First-principles data

Crystal	Case	Method	Remark	log10 of the net rate per site in s⁻¹ at 150 °C, ignoring competing reactions	log10 of the net rate per site in s⁻¹ at 250 °C, ignoring competing reactions	log10 of the net rate per site in s⁻¹ at 350 °C, ignoring competing reactions
clean W(110) surface	reaction Hf(NMe2)4 → C8H23HfN4* + H* (by C-H scission; Hf(NMe2)4 = tetrakis(dimethylamido)hafnium) at a full inhibitor layer of pyridine (bound by pyridine → C5H4N* + ½ H2; 4.7 per nm²), less one molecule per cell,, 1.48 nm² slab cell, gas phase at 10 Pa	transition-state theory on r²SCAN+rVV10	not checked against measurements; assumes that the H is carried off; the inhibitors move aside, over an unknown barrier; with estimated vibrations	-7.2	-7.2	-7.1